formula, system, functional, remark, defect transition level (+1/0) above E_V of InP [eV]
interstitial H near the interface of Al2O3 on In-terminated InP(001), "1.7 Å into the InP from interface 2, the lower cation-terminated (001) face of InP against Al2O3, bonded to 1 P at charge +1, bonded to 1 P at charge -1", TASK, one site in one model; a metastable level in HSE06; the same calculation in HSE06 missed its lab check, 1.38